| formula | symmetry | theory | formation enthalpy [eV/atom] |
|---|---|---|---|
| LaRhZn | Pnma | PBE | -0.66 |